Computed values

crystal; space group; case; method; remark; surface energy [J/m2]; measured
ZnMgO2; P3m1, trigonal; (11-20) slab, thickness t = 8.2 Å; PBE; doubtful: it includes the strain energy of another functional's geometry; 1.34; -
Cu2Sb; P4/nmm; (001) surface, 12.3 Å film; PBEsol; doubtful: it includes the strain energy of another functional's geometry; 0.82; -
SnTiSe4; Imma, orthorhombic; (110) slab, thickness t = 7.8 Å; PBEsol; -; 0.29; -
TaN; P-62m; (10-10) surface, 16.5 Å film; PET-OMAD-S (machine-learned potential); -; 2.46; -
Ba2IrO4; I4/mmm; (001) surface, 19.6 Å film; SevenNet-l3i5 (machine-learned potential); -; 0.36; -
TiZrN2; R-3m, rhombohedral; (11-20) slab, thickness t = 9.3 Å; PBE; doubtful: it includes the strain energy of another functional's geometry; 2.61; -
HfTa4C5; C2/m; (100) surface, 9.1 Å film; PET-OMAD-S (machine-learned potential); -; 3.89; -
copper; -; (110) slab, thickness t = 18.9 Å; PBE+D3(BJ); doubtful: it includes the strain energy of another functional's geometry; 2.49; Cu (Fm-3m): mean surface energy 1.7 J/m² (solid-vapor)